Simulation summary

Task: estimate the r2SCAN+rVV10 with HSE06 band edges result for face-centered cubic Ag(110) on a trigonal BaMg₂P₂(101̄1) substrate, fit 3 (remark: this method failed a lab check: a barrier's change between two metals on one substrate).
Answer: electron injection barrier 0.426 eV and hole injection barrier 1.33 eV

Task: estimate the r2SCAN+rVV10 result for the cubic NbN(100)/orthorhombic AlO₂H(100) interface (remark: this method failed a lab check: work of separation).
Answer: ideal work of separation 0.562 J m-2

Q: What does r2SCAN+rVV10 give for the spinel MgSc₂S₄(110)/monoclinic ZrSe₃(001) interface?
A: The ideal work of separation is 0.268 J m-2, the shortest film–substrate distance is 3.04 Å and the potential step due to the interface dipole is 0.418 eV.

Q: What does r2SCAN+rVV10 give for the rhombohedral AgScO₂(0001)/hexagonal BeO(101̄0) interface, fit 2?
A: The ideal work of separation is 0.842 J m-2, the shortest film–substrate distance is 2.19 Å and the potential step due to the interface dipole is 0.0784 eV.

Q: What does HSE06+SOC give for the junction between GaAsP (6.25% P) and Al₀.₁₂₅Ga₀.₈₇₅As₀.₈₇₅P₀.₁₂₅, pseudomorphic on GaAs(001)?
A: The CBO (Al₀.₁₂₅Ga₀.₈₇₅As₀.₈₇₅P₀.₁₂₅ relative to GaAs₀.₉₃₇₅P₀.₀₆₂₅) is 0.0950 eV, the VBO (GaAs₀.₉₃₇₅P₀.₀₆₂₅ relative to Al₀.₁₂₅Ga₀.₈₇₅As₀.₈₇₅P₀.₁₂₅) is 0.0895 eV, the calculated band gap of GaAs₀.₉₃₇₅P₀.₀₆₂₅ is 1.35 eV and the calculated band gap of Al₀.₁₂₅Ga₀.₈₇₅As₀.₈₇₅P₀.₁₂₅ is 1.54 eV.

Q: What does r2SCAN+rVV10 give for the tetragonal AgInS₂(101)/rhombohedral InSe(0001) interface?
A: The ideal work of separation is 0.236 J m-2, the shortest film–substrate distance is 3.18 Å and the potential step due to the interface dipole is 0.211 eV.

Q: What does r2SCAN+rVV10 with HSE06 band edges give for face-centered cubic Pb(111) on a TiO₂(100) [P4₂/mnm] substrate (remark: this method failed a lab check: a barrier's change between two metals on one substrate)?
A: The electron injection barrier is 0.459 eV and the hole injection barrier is 2.92 eV.

Q: What does r²SCAN give for amorphous Nb0.6Si0.4O2.3 on GaN (remark: a learned potential made the glass)?
A: The dielectric film density is 3.01 g/cm^3 and the ion-clamped dielectric constant of the insulator is 3.03.

Task: estimate the r2SCAN+rVV10 with HSE06 band edges result for the InOCl/HfS₂ vdW heterojunction (remark: this method failed a lab check: barrier for holes).
Answer: VBO (HfS₂ relative to InOCl) 1.82 eV

Q: What does r2SCAN+rVV10 give for the hexagonal close-packed Lu(101̄0)/hexagonal YCuO₂(101̄0) interface?
A: The shortest film–substrate distance is 2.08 Å and the potential step due to the interface dipole is 0.170 eV.

Task: estimate the r2SCAN+rVV10 with HSE06 band edges result for the tetragonal SrTiN₂(001)/sulvanite-type Cu₃VSe₄(100) heterojunction.
Answer: VBO (SrTiN₂ relative to Cu₃VSe₄) 0.828 eV and CBO (SrTiN₂ relative to Cu₃VSe₄) 1.05 eV

Task: estimate the r2SCAN+rVV10 result for Pm-3m FeCo(110) on Im-3m W(110).
Answer: ideal work of separation 5.43 J m-2, shortest film–substrate distance 2.54 Å and contact potential difference 0.183 eV

Task: estimate the r2SCAN+rVV10 with HSE06 band edges result for Pmmn Cu3Sn(100) on Pnnm FeP2(010) (remark: this method failed a lab check: a barrier's change between two metals on one substrate).
Answer: electron injection barrier 0.321 eV and hole injection barrier 1.29 eV

Q: What does r2SCAN+rVV10 give for the hexagonal Ti₃Se₄(101̄0)/tetragonal Ga₂AsP(100) [zincblende (110)] interface?
A: The shortest film–substrate distance is 2.42 Å and the potential step due to the interface dipole is -0.957 eV.

Task: estimate the r2SCAN+rVV10 with HSE06 band edges result for the rhombohedral InSe(0001)/rhombohedral KNdTe₂(101̄1) heterojunction, fit 2 (remark: 4f levels left out).
Answer: VBO (InSe relative to KNdTe₂) -0.795 eV and CBO (InSe relative to KNdTe₂) -1.26 eV

Task: estimate the r2SCAN+rVV10 with HSE06 band edges result for the antimonene/GaGeTe vdW heterojunction (remark: this method failed a lab check: barrier for holes).
Answer: VBO (GaGeTe relative to antimonene) -0.459 eV